According to DFT (r2SCAN), a (101)-oriented surface of FePb2 (I4/mcm, no. 140) has a specific surface energy of 0.46 J m-2.
At the DFT (r2SCAN) level, the (210) surface of Y2CdGe2 (P4/mbm) shows a specific surface energy of 1.16 J m-2.
According to DFT (r2SCAN), a (100)-oriented surface of Si2BAs (I-42d, no. 122) has a specific surface energy of 1.57 J m-2.
At the DFT (r2SCAN) level, a (110)-oriented surface of ordered Zr0.5Ti0.5N (P4/mmm, no. 123) shows a specific surface energy of 1.45 J m-2.
At the r2SCAN+rVV10 level, a (20-25)-oriented surface of ZnMoN2 (P63mc, no. 186) shows a specific surface energy of 2.62 J m-2.
At the DFT (r2SCAN) level, the (110) surface of ScIn2Sn (P4/mmm) shows a specific surface energy of 0.54 J m-2.
According to DFT (r2SCAN), a (101)-oriented surface of Ta3MoCo2 (Fmm2, no. 42) (spin polarization neglected) has a specific surface energy of 3.06 J m-2.
According to r2SCAN+rVV10, the (110) surface of In7AlP8 (F-43m) has a specific surface energy of 0.87 J m-2.